{"compound": "(2×1)-reconstructed Ge(100) carrying one H on every dimer atom and 3.1 adsorbed HCl/nm²", "system": "1.28 nm² surface cell", "method": "r2SCAN+rVV10", "remark": "a rebuilt layer, which a real surface needn't reach", "mean net atomic charge (Bader) of added Cl with 1 Ge neighbors [e]": -0.56, "average Cl–Ge bond length of added Cl bonded to 1 Ge [Å]": 2.174}
{"compound": "Pt on Si's site with added H near the interface of SiO2 on Si0.75Ge0.25(001) strained to Si", "system": "d_int = 3.4 Å (in Si0.75Ge0.25, from interface #1)", "method": "r2SCAN", "remark": "one site in one model; shallow levels aren't counted", "lowest-energy charge state with the Fermi level at the Si0.75Ge0.25 valence band edge [e]": 0.00, "stable charge state at the CBM of Si0.75Ge0.25 [e]": -1}
{"compound": "gaseous RhBr2", "system": "name: rhodium dibromide", "method": "binary-encounter-Bethe (BEB) theory on G0W0 levels//ωB97X-D3(BJ)", "remark": "not checked against measurements", "σ_ion (total, electron impact, 12 eV) [Å²]": 0.843, "σ_ion (total, electron impact, 15 eV) [Å²]": 3.31, "σ_ion (total, electron impact, 20 eV) [Å²]": 6.83, "σ_ion (total, electron impact, 30 eV) [Å²]": 11.0, "σ_ion (total, electron impact, 50 eV) [Å²]": 13.9, "σ_ion (total, electron impact, 70 eV) [Å²]": 14.2}
{"compound": "non-crystalline SiO2 with F, in reconstructed form", "system": "one impact of a neutral 5 eV O atom, normal impact, in-plane distance from the aim point 0.56 Å for F (depth 1.4 Å) and 0.92 Å for Si (depth 2.3 Å), sample at 0 K, depths referenced to the topmost host atom, negative outward", "method": "r2SCAN molecular dynamics", "remark": "one trajectory, not a mean; a learned potential made the glass", "nearest-neighbor distance dNN of the projectile at 1.2 fs [Å]": 2.85, "nearest-neighbor distance dNN of the projectile at 9.3 fs [Å]": 2.23, "nearest-neighbor distance dNN of the projectile at 17.8 fs [Å]": 1.67, "nearest-neighbor distance dNN of the projectile at 32.7 fs [Å]": 1.54, "nearest-neighbor distance dNN of the projectile at 47.7 fs [Å]": 1.49, "nearest-neighbor distance dNN of the projectile at 64 fs [Å]": 1.56}
{"compound": "bare hexagonal La2O3(0001)", "system": "etch step *La + *OH + HF(g) → *La-F + H2O(g) (HF turning OH into H2O; once the site has reacted with 1 HF), 1.20 nm² cell", "method": "rev-vdW-DF2//r2SCAN+rVV10", "remark": "not checked against measurements; a barrierless path may exist; a higher saddle may lie on the way; no saddle was found", "ΔE‡ relative to the initial state of the path [eV]": 0.74}
{"compound": "the aqueous cleavage of the Si-Si bond of Si(SiH3)(OH)2-SiH3 (a cluster model of silicon) by F⁻", "system": "no further explicit waters, etchant at 1 mol/L, associative path", "method": "ωB97M-V/SMD//B3LYP-D4", "remark": "this method missed its lab check; the change with temperature is unreliable; with so few waters the barrier may be far off", "Gibbs free energy of activation ΔG‡ at 80 °C for the greatest climb from the reactants or any previously reached minimum [kJ mol⁻¹]": 15.3, "common logarithm of the transition-state theory (TST) rate per bond per second in 1 molar etchant at 80 °C": 10.6}
{"compound": "InGaZnO4 quenched into the amorphous state at 3 K ps⁻¹", "system": "Ga atom (bonded to 4 O at 1.80 to 2.00 Å), quenched structure 6, no defects", "method": "r2SCAN", "remark": "such values missed their lab check; a learned potential made the glass", "nuclear quadrupole coupling constant C_Q of ⁷¹Ga [MHz]": 24.0, "η (EFG)": 0.71}
{"compound": "bare Cu(111)", "system": "C atom (in a molecule with no bond to the surface; bonded to 3 H and C) of intact adsorbed Si(nPr)Cl3, coverage 1.14 per nm²", "method": "PBEsol ΔSCF on r2SCAN+rVV10 geometries", "remark": "not checked against measurements; at best metastable, as a reacted form is lower", "core-level C 1s binding-energy shift (relative to C bonded to 3 H and C in gaseous Si(nPr)Cl3, after adding the adsorbate-free surface's work function) [eV]": -1.49}